DFT results

compound & space group & system & method & remark & result \\
\hline
pristine surface of amorphous InGaZnO$_4$ & - & surface Zn atom (bonded to 2 O, and to C of the adsorbate; 1.4 Å below the adsorbate-free surface's top heavy atom) beside the adsorbed product of the step AlMe2* → AlMe* + Me* (earlier: AlMe3 monomer dissociates at its bond to Me), adsorbed at a surface density of 0.86 × 10¹⁴ per cm² & r²SCAN ΔSCF on r²SCAN+rVV10 geometries & its lab check passed, but had no case like this; one small patch, and a learned potential made the glass; the product may have lower forms & E$_B$(Zn 2p3/2) − E$_B$(substrate Zn 2p3/2) 0.33 eV; initial-state Zn 2p3/2 chemical shift referenced to the substrate signal 0.53 eV; final-state contribution to the Zn 2p3/2 core-level shift relative to the substrate peak -0.20 eV \\
alpha-quartz SiO2 & P3221 & N on O's site next to interstitial H, charge +1, spin 1/2, about C1 symmetry, nucleus: N with 1 H at 1.03 Å and 2 Si at 1.80 to 1.81 Å, part of the defect and with the most spin & HSE06 & - & p-orbital spin population in the atom's PAW sphere 0.571 electrons \\
hydroxylated monoclinic HfO$_2$($\bar{1}$11) with 2.3 terminal OH, 2.3 bridging OH and 2.3 H$_2$O per nm² & - & etch step *Hf + *OH + HCl(g) → *Hf-Cl + H2O(g) (HCl turning OH into H2O), 1.31 nm² supercell & RPBE//r²SCAN+rVV10 & not checked against measurements & ΔE (separated reactants → separated products) -0.47 eV; reaction energy before product desorption, relative to the separated reactants -0.83 eV; product desorption energy 0.36 eV \\
breakup of surface-bound CHC into adsorbed CH and a C adatom on the (0001) face of ruthenium already carrying 5.9 iodine atoms per square nanometer & - & supercell area of 1.02 nm² & r²SCAN+rVV10//rev-vdW-DF2 & not checked against measurements & energy change of the surface reaction, each species adsorbed on its own -0.42 eV \\